Computed values

crystal	space group	theory	remark	formation enthalpy [eV/atom]
La-Au-Ag-Al compound LaAu2AgAl2	P-3m1, no. 164	AM05	doubtful: it includes the strain energy of another functional's geometry	-0.6
SrAgBr6	P-1	hybrid DFT (HSE06)	-	-1.0